Within DFT-r2SCAN, the dilute limit of Nb doping in tungsten is found to have an enthalpy of solution of Nb substituting for W of -0.34 eV, a W-site substitutional solution enthalpy of Nb at solute saturation of -0.04 eV and a ΔV per Nb-for-W substitution of 1.7 Å^3.